First-principles data

ZnFe3O(PO4)3 (P2_1/m) by r2SCAN+U -> Nv at room temperature 2.7e+20 cm^-3, ΔE to next VB (same spin) 0.31 eV, energy spacing ΔE between the α- and β-spin valence-band tops 0.11 eV
K3Y3PuS8 (R-3m) by r2SCAN+rVV10 -> Nv at room temperature 6.9e+19 cm^-3, ΔE to next VB (same spin) 0.00 eV, energy spacing ΔE between the α- and β-spin valence-band tops 0.50 eV
FeCr2TiO6 (P1) by r2SCAN+U -> Nv at room temperature 1.4e+21 cm^-3, ΔE to next VB (same spin) 0.99 eV, energy spacing ΔE between the α- and β-spin valence-band tops 1.22 eV
KCeNiS3 (Cmcm) by r2SCAN meta-GGA -> Nv at room temperature 2.7e+20 cm^-3, ΔE to next VB (same spin) 0.00 eV, energy spacing ΔE between the α- and β-spin valence-band tops 0.42 eV
RbMnRhCl6 (P312) by r2SCAN+U+rVV10 -> Nv at room temperature 8.1e+20 cm^-3, ΔE to next VB (same spin) 0.00 eV, energy spacing ΔE between the α- and β-spin valence-band tops 0.17 eV
ordered Na1.5Li0.5MnO3 (C2/m) by r2SCAN+U -> Nv at room temperature 5.8e+20 cm^-3, ΔE to next VB (same spin) 0.01 eV, energy spacing ΔE between the α- and β-spin valence-band tops 0.34 eV
Na3YNp2Se6 (C2/m) by r2SCAN+rVV10 -> Nv at room temperature 2.2e+19 cm^-3, ΔE to next VB (same spin) 0.10 eV, energy spacing ΔE between the α- and β-spin valence-band tops 1.63 eV
K2VI4Br2 (C2/m) by r2SCAN+U+rVV10 -> Nv at room temperature 3.6e+19 cm^-3, ΔE to next VB (same spin) 0.14 eV, energy spacing ΔE between the α- and β-spin valence-band tops 0.01 eV
Ca2YTcO6 (P2_1/c) by r2SCAN meta-GGA -> Nv at room temperature 2e+20 cm^-3, ΔE to next VB (same spin) 0.00 eV, energy spacing ΔE between the α- and β-spin valence-band tops 1.84 eV
CsCrGe2Cl8 (P-3) by r2SCAN+U+rVV10 -> Nv at room temperature 1.8e+20 cm^-3, ΔE to next VB (same spin) 0.17 eV, energy spacing ΔE between the α- and β-spin valence-band tops 0.14 eV
NiV3O8 (P1) by r2SCAN+U -> Nv at room temperature 2.3e+20 cm^-3, ΔE to next VB (same spin) 0.16 eV, energy spacing ΔE between the α- and β-spin valence-band tops 0.72 eV
MnFeV4O12 (C2) by r2SCAN+U -> Nv at room temperature 1e+21 cm^-3, ΔE to next VB (same spin) 2.00 eV, energy spacing ΔE between the α- and β-spin valence-band tops 0.58 eV
RbCoIrCl6 (C2) by r2SCAN+U+rVV10 -> Nv at room temperature 3.4e+20 cm^-3, ΔE to next VB (same spin) 0.01 eV, energy spacing ΔE between the α- and β-spin valence-band tops 0.02 eV
BiMn2InO6 (R3) by r2SCAN+U -> Nv at room temperature 6.1e+19 cm^-3, ΔE to next VB (same spin) 0.17 eV, energy spacing ΔE between the α- and β-spin valence-band tops 0.94 eV
CaCeReH6 (F-43m) by r2SCAN meta-GGA -> Nv at room temperature 2.7e+21 cm^-3, ΔE to next VB (same spin) 0.98 eV, energy spacing ΔE between the α- and β-spin valence-band tops 0.95 eV
Cs2PdAuO4 (Amm2) by r2SCAN meta-GGA -> Nv at room temperature 1e+20 cm^-3, ΔE to next VB (same spin) 0.01 eV, energy spacing ΔE between the α- and β-spin valence-band tops 0.22 eV